Simulation summary

At the SevenNet-l3i5 (machine-learned potential) level, Mn3TlTe3 (space group P6_3/m) shows an E_form of -0.17 eV/atom. At the DFT (PBE) level, Mg2Hg3STe4 (space group Cm) shows an E_form of -0.47 eV/atom.